Simulation summary

compound & space group & case & method & remark & result \\
\hline
Co2FeSi & Fm-3m & (110) surface, 7.9 Å film & PBE & - & avg. NN distance r$_{NN}$ 2.385 Å; z$_{max}$ − z$_{min}$ of the slab's atomic positions 6.044 Å; minimum interatomic distance 2.338 Å \\
MgCd2ZnTe4 & Cm & (010) surface, 11.5 Å film & PBE & - & avg. NN distance r$_{NN}$ 2.736 Å; z$_{max}$ − z$_{min}$ of the slab's atomic positions 9.793 Å; minimum interatomic distance 2.619 Å \\
CdCl2-type CoCl$_2$ & - & 2D sheet, N = 4 layers & rev-vdW-DF2 & - & avg. NN distance r$_{NN}$ 2.415 Å; thickness excluding van der Waals radii 19.97 Å; mean layer spacing 5.760 Å \\
GaIn$_2$ (001) & I4/mmm & 12.6 Å thick film & PBEsol & - & avg. NN distance r$_{NN}$ 3.079 Å; z$_{max}$ − z$_{min}$ of the slab's atomic positions 10.68 Å; minimum interatomic distance 3.079 Å \\
Al$_2$Tl$_2$AuCo (11-20) & R-3m & 6.3 Å thick film & PBE & - & avg. NN distance r$_{NN}$ 2.547 Å; z$_{max}$ − z$_{min}$ of the slab's atomic positions 5.177 Å; minimum interatomic distance 2.307 Å \\
Co (111) & Fm-3m & 8.1 Å thick film & PBE & - & avg. NN distance r$_{NN}$ 2.426 Å; z$_{max}$ − z$_{min}$ of the slab's atomic positions 6.003 Å; minimum interatomic distance 2.426 Å \\
Si$_3$H & - & 2D sheet, Br substitution at the outermost H sites & PBEsol & - & avg. NN distance r$_{NN}$ 2.293 Å; thickness excluding van der Waals radii 11.50 Å; minimum distance d$_{min}$ from a substitution site to any atom in the rest of the slab 2.234 Å \\
AlGaSr (11-20) & P-6m2 & 8.7 Å thick film & PBEsol & - & avg. NN distance r$_{NN}$ 2.820 Å; z$_{max}$ − z$_{min}$ of the slab's atomic positions 6.752 Å; minimum interatomic distance 2.499 Å \\
TaSTe (001) & I-4m2 & 10.4 Å thick film & PBEsol & - & avg. NN distance r$_{NN}$ 2.535 Å; z$_{max}$ − z$_{min}$ of the slab's atomic positions 9.146 Å; minimum interatomic distance 2.344 Å \\
AgLi & - & (10-10)-oriented film, about 8 Å thick, with cadmium in place of the outermost lithium & PBE & - & avg. NN distance r$_{NN}$ 2.773 Å; thickness excluding van der Waals radii 7.621 Å; minimum distance d$_{min}$ from a substitution site to any atom in the rest of the slab 2.935 Å \\
ordered Hf$_{0.5}$Ti$_{0.5}$S$_2$ & P2/m & 2D sheet, N = 2 layers & PBE+D3(BJ) & doubtful: the result may have an error that comes from the set-up or the analysis & avg. NN distance r$_{NN}$ 2.448 Å \\
InGaPAs & R3m & (11-20) surface, 6.2 Å film & PBE & - & avg. NN distance r$_{NN}$ 2.464 Å; z$_{max}$ − z$_{min}$ of the slab's atomic positions 4.887 Å; minimum interatomic distance 2.376 Å \\
sanmartinite (WZnO$_4$) & - & (001)-oriented surface, 5.0 Å thick film & PBE & - & avg. NN distance r$_{NN}$ 1.816 Å; z$_{max}$ − z$_{min}$ of the slab's atomic positions 4.267 Å; minimum interatomic distance 1.796 Å \\
tr6-CaSi$_2$ (11-20) & - & 3.9 Å thick film & PBE & - & avg. NN distance r$_{NN}$ 2.522 Å; z$_{max}$ − z$_{min}$ of the slab's atomic positions 2.135 Å; minimum interatomic distance 2.286 Å \\
AlScO$_3$ (11-20) & R3c & 10.1 Å thick film & PBEsol & - & avg. NN distance r$_{NN}$ 1.897 Å; z$_{max}$ − z$_{min}$ of the slab's atomic positions 9.196 Å; minimum interatomic distance 1.811 Å \\
rock-salt NbC & Fm-3m & (001) surface, 4.5 Å film & PBE & - & avg. NN distance r$_{NN}$ 2.139 Å; z$_{max}$ − z$_{min}$ of the slab's atomic positions 2.251 Å; minimum interatomic distance 2.139 Å \\
zinc-blende BiIn (110) & - & 19.3 Å thick film & PBE & - & avg. NN distance r$_{NN}$ 2.956 Å; z$_{max}$ − z$_{min}$ of the slab's atomic positions 17.59 Å; minimum interatomic distance 2.939 Å \\
PtGe2 & - & (100) film, about 12 Å thick, with Pb for the outermost Ge & PBE & - & avg. NN distance r$_{NN}$ 2.555 Å; thickness excluding van der Waals radii 11.78 Å; minimum distance d$_{min}$ from a substitution site to any atom in the rest of the slab 2.862 Å \\
CuAl3 & C2/m & (010) surface, 9.8 Å film & PBEsol & - & avg. NN distance r$_{NN}$ 2.594 Å; z$_{max}$ − z$_{min}$ of the slab's atomic positions 8.317 Å; minimum interatomic distance 2.479 Å \\
TaScO$_4$ (010) & C2/c & 16.2 Å thick film & PBE & - & avg. NN distance r$_{NN}$ 1.941 Å; z$_{max}$ − z$_{min}$ of the slab's atomic positions 15.56 Å; minimum interatomic distance 1.872 Å \\
rock-salt PbS (001) & - & 11.7 Å thick film & LDA & - & avg. NN distance r$_{NN}$ 2.717 Å; z$_{max}$ − z$_{min}$ of the slab's atomic positions 8.665 Å; minimum interatomic distance 2.709 Å \\
CdS & - & (110) film, about 10 Å thick, with Se for the outermost S & PBEsol & - & avg. NN distance r$_{NN}$ 2.510 Å; thickness excluding van der Waals radii 8.925 Å; minimum distance d$_{min}$ from a substitution site to any atom in the rest of the slab 2.555 Å \\
TaGaC$_2$ (11-20) & R3m & 5.2 Å thick film & PBE & - & avg. NN distance r$_{NN}$ 1.993 Å; z$_{max}$ − z$_{min}$ of the slab's atomic positions 3.507 Å; minimum interatomic distance 1.941 Å \\
ordered Ga$_{0.5}$Al$_{0.5}$Sb (010) & Pmc2$_1$ & 15.0 Å thick film & r²SCAN & - & avg. NN distance r$_{NN}$ 2.646 Å; z$_{max}$ − z$_{min}$ of the slab's atomic positions 13.10 Å; minimum interatomic distance 2.592 Å \\
Ta2W & P4/mmm & (110) surface, 6.9 Å film & PBE & - & avg. NN distance r$_{NN}$ 2.767 Å; z$_{max}$ − z$_{min}$ of the slab's atomic positions 4.532 Å; minimum interatomic distance 2.742 Å \\
Cu$_2$NiPt (110) & Pmm2 & 6.3 Å thick film & PBEsol & - & avg. NN distance r$_{NN}$ 2.512 Å; z$_{max}$ − z$_{min}$ of the slab's atomic positions 4.271 Å; minimum interatomic distance 2.470 Å \\
ZnMg$_5$O$_6$ (100) & C2/m & 6.3 Å thick film & PBEsol & - & avg. NN distance r$_{NN}$ 2.095 Å; z$_{max}$ − z$_{min}$ of the slab's atomic positions 4.325 Å; minimum interatomic distance 2.077 Å \\
InAlCO & P3m1 & (11-20) surface, 8.5 Å film & PBEsol & - & avg. NN distance r$_{NN}$ 1.940 Å; z$_{max}$ − z$_{min}$ of the slab's atomic positions 7.234 Å; minimum interatomic distance 1.781 Å \\
ordered Mg$_{0.5}$Hg$_{0.5}$Te (11-20) & R3m & 9.2 Å thick film & r²SCAN & - & avg. NN distance r$_{NN}$ 2.762 Å; z$_{max}$ − z$_{min}$ of the slab's atomic positions 7.550 Å; minimum interatomic distance 2.743 Å \\
MoWGe$_2$Si$_2$ (010) & Cmmm & 12.1 Å thick film & PBE & - & avg. NN distance r$_{NN}$ 2.593 Å; z$_{max}$ − z$_{min}$ of the slab's atomic positions 11.30 Å; minimum interatomic distance 2.420 Å \\
PdAu4 & C2/m & (001) surface, 6.0 Å film & PBEsol & - & avg. NN distance r$_{NN}$ 2.760 Å; z$_{max}$ − z$_{min}$ of the slab's atomic positions 4.549 Å; minimum interatomic distance 2.751 Å \\
CoVSi (110) & F-43m & 9.5 Å thick film & r²SCAN & - & avg. NN distance r$_{NN}$ 2.267 Å; z$_{max}$ − z$_{min}$ of the slab's atomic positions 7.537 Å; minimum interatomic distance 2.232 Å \\